Computed values

HSE gives CsPbCoCl5 (C2/c) a calculated electronic band gap of 3.99 eV.
r2SCAN+rVV10 gives WMo3Te4Se4 (P3m1) a calculated electronic band gap of 0.40 eV.
HSE gives CuMg6ZnO8 (P4/mmm, #123) a calculated electronic band gap of 0.95 eV.
HSE gives Y3Te2Se (C2/m, #12) a calculated electronic band gap of 0.00 eV.
HSE predicts that MnV2O5 (Cmcm, #63) has a calculated electronic band gap of 2.10 eV.
HSE gives Pd3PtSe4 (P42/m, #84) a calculated electronic band gap of 0.34 eV.
r²SCAN predicts that ZrRu3B2 (P6/mmm, #191) has a calculated electronic band gap of 0.00 eV.
HSE predicts that ScInF4 (C2/c, #15) has a calculated electronic band gap of 3.67 eV.
r²SCAN predicts that VCoB (Pmma, #51) has a calculated electronic band gap of 0.00 eV.
HSE gives NaCuSe (P4/nmm, #129) a calculated electronic band gap of 1.22 eV.
HSE gives V2O5 (C2/m) a calculated electronic band gap of 3.28 eV. Experiment gives V2O5 (Pmmn) a band gap of 2.4 eV.
HSE gives SrAl2Si2 (P63/mmc, #194) a calculated electronic band gap of 0.00 eV.
r2SCAN+rVV10 gives C11H7Cl3N2O (P-1) a calculated electronic band gap of 3.55 eV.
r²SCAN predicts that Ca2LaNi2 (C2/c) has a calculated electronic band gap of 0.00 eV.
HSE gives K2PbSc2O6 (C2/m) a calculated electronic band gap of 3.84 eV.
HSE gives Cs2MgTe2 (Ibam, #72) a calculated electronic band gap of 3.12 eV.